Simulation summary

At the r²SCAN ΔSCF on r²SCAN+rVV10 geometries level, a C atom (in C3H9Si; bonded to 3 H and Si, and to Si of the surface) of the adsorbed product of the step SiMe3(NMe2) → SiMe3* + NMe2* on bare (0001)-oriented β-Si$_3$N$_4$ surface (adsorbed at an areal density of 0.67/nm²) (remark: not checked against measurements; the surface is metastable, as it has a lower form; the product may have lower forms) shows a core-level C 1s binding-energy shift (relative to C bonded to 3 H and Si in gaseous SiMe3(NMe2)) of 0.72 eV, an initial-state part of the C 1s shift (relative to C bonded to 3 H and Si in gaseous SiMe3(NMe2)) of 2.42 eV and a final-state (screening) part of the C 1s shift (relative to C bonded to 3 H and Si in gaseous SiMe3(NMe2)) of -1.70 eV.
At the ωB97X-D3(BJ) level, gaseous TiF4(OMe2)⁺ (doublet, in loosely held pieces, cation of: (dimethyl ether)tetrafluorotitanium) shows a Hirshfeld charge on the Ti atom of 0.87 e, a least positive Hirshfeld charge on one F atom of -0.23 e, a most positive Hirshfeld charge on one F atom of -0.18 e, a Hirshfeld spin population on the Ti atom of 0.00 and a Hirshfeld spin population on each F atom of 0.00.
According to binary-encounter-Bethe (BEB) theory on Hartree-Fock orbitals with an ωB97M-V threshold, gaseous MoCpF (name: (cyclopentadienyl)fluoromolybdenum) (remark: not checked against measurements; Hartree-Fock's electronic state may differ from DFT's) has a total electron-impact ionization cross section at 8 eV of 0.149 Å², a total electron-impact ionization cross section at 10 eV of 0.586 Å², a total electron-impact ionization cross section at 12 eV of 1.65 Å², a total electron-impact ionization cross section at 15 eV of 3.16 Å², a total electron-impact ionization cross section at 20 eV of 6.29 Å² and a total electron-impact ionization cross section at 30 eV of 11.1 Å².
According to r²SCAN+rVV10, GaN in the flat-layer P6_3/mmc-type hexagonal structure (planarity imposed), 33.3% of cation sites occupied by Y (epitaxial constraint: wurtzite-phase (0001), biaxial strain -3%, single quasirandom configuration, Ga$_{32}$Y$_{16}$N$_{48}$) has an effective coordination number of Ga of 3.2, a mean bond length of Ga of 1.873 Å, an effective coordination number of Y of 4.1, a mean bond length of Y of 2.227 Å, an effective coordination number of N of 2.8 and a mean bond length of N of 1.921 Å.
At the optB86b-vdW level, a 5-layer stack of BN in Ab Bc Ab Bc Ab stacking (anion positions in capital letters, lowest atomic plane first) (remark: not checked against measurements) shows a lattice constant (fixed at the lone layer's) of 2.510 Å, an interlayer binding energy (per interface) of 25.54 meV/Å², an electrostatic potential step (vacuum above minus below) of 0.0 mV and an out-of-plane 2D polarization (positive upward) of 0.000 pC/m.
According to r²SCAN+rVV10//rev-vdW-DF2, breakdown of C$_2$H$_5$ already adsorbed on rhodium (211) into CH$_3$* and CH$_2$* (remark: the same calculation in rev-vdW-DF2 missed its lab check; the slab's lower magnetic state isn't used) has an activation barrier from the adsorbed reactant of 0.99 eV.
According to LAK on r²SCAN geometries, a Ga atom (bonded to 4 O; 3.36 Å from the defect) at interstitial H (charge -1; as H on metal; nearest metals Zn at 1.7 Å, Ga at 1.7 Å, Ga at 3.1 Å, Ga at 3.4 Å and Zn at 3.5 Å) in a-In–Ga–Zn–O with cation ratio In:Ga:Zn = 2:2:1 (remark: such values missed their lab check; a learned potential made the glass; usually not the lowest form at this charge) has a quadrupole coupling C_Q of ⁷¹Ga of 12.6 MHz.
According to r²SCAN molecular dynamics, the recoil ejection of SiCl from the surface of Cl-terminated Si(100)-(2×1) (one Cl per dimer atom) (SiCl with 3 Si-Si bonds to the surface given 9.525 eV of translational energy straight out along the normal, its Si starting 1.94 Å under the highest atom, single run in a 1.18 nm² cell at 0 K) has a gain in potential energy (at 120.16 fs) of 7.16 eV and a gain in potential energy (at 153.35 fs) of 7.28 eV.